First-principles data

compound	space group	method	result
Br6GePb2	P-31m	r2SCAN+rVV10 shifted to the HSE06 gap	no(589 nm) 2.42; refractive index for 589 nm light polarised parallel to the c-axis 2.32
NiY6Zn5	Cmmm	DFT (r2SCAN)	atomic volume 22.0 A^3/atom
PSbZr2	P63/mmc	DFT (r2SCAN)	modulus of the antimony nuclear quadrupole coupling e²Qq/h 65.7 MHz; maximum antimony nuclear quadrupole resonance (NQR) frequency 19.7 MHz; electric field gradient Vzz at P 0.49 ×10²¹ V/m²; asymmetry parameter of the electric field gradient at P 0.00
C16H16N2O5S	P21	r2SCAN+rVV10	ΔE_hull 250 meV per atom; atomisation energy per atom 4.93 eV per atom; density ρ 1.54 g/cm3